Simulation summary

Calculations on cubic BaTiO3 (Pm-3m) (+3.6% shear strain between [110] and [001]) with DFT-PBE (remark: doubtful) yield a directionally averaged hole effective mass (harmonic mean) of 1.261 m_0.
Calculations on MnP-type iron monoarsenide (Pnma, orthorhombic) (biaxially strained by +1.6% in the (001) plane) with MACE-MPA-0 (machine-learned potential) yield an energy difference ΔE with respect to the unstrained lattice of 4.982 meV/atom and a half-trace of the in-plane stress tensor (compression negative) of 3.574 GPa.
With DFT-PBEsol, we obtain for ZrNbSr2O6 (P4/mmm, tetragonal) (at 5 GPa) a unit-cell parameter a of 4.030 Å, a length of lattice vector c of 8.076 Å, a volumetric mass density of 5.766 g/cm3, a mean distance to the closest neighbouring atom of 2.171 Å, a smallest first-neighbour distance of oxygen of 1.980 Å and a longest O bond length in the first coordination shell of 2.058 Å.
With PBE+U, we obtain for FeRhZn4O7 (P63/mmc, hexagonal) a unit-cell parameter a of 3.288 Å and a length of lattice vector c of 33.08 Å.